According to HSE06, KMnPuBr6 (space group P-31c, trigonal) has a computed Eg^dir of 3.46 eV.

At the r2SCAN level, CaPd3Sn2 (space group P6/mmm, hexagonal) shows an orbital-resolved DOS at EF for Ca 3d (eV⁻¹ per Ca atom) of 0.45, an orbital-resolved DOS at EF for Pd 4d (eV⁻¹ per Pd atom) of 0.20, an orbital-resolved DOS at EF for Sn 5s (eV⁻¹ per Sn atom) of 0.071 and an orbital-resolved DOS at EF for Sn 5p (eV⁻¹ per Sn atom) of 0.41.

At the r2SCAN level, ZrTi3Au4 (space group P4mm, tetragonal) shows a Ti–Au nearest-neighbor distance of 2.73 angstrom and a Zr–Au nearest-neighbor distance of 2.78 angstrom.

According to r2SCAN, YCuP2 (space group P4/nmm, tetragonal) has an average partial charge on yttrium by Bader partitioning of 1.78 e, an average partial charge on copper by Bader partitioning of 0.19 e and an average partial charge on phosphorus by Bader partitioning of -0.99 e.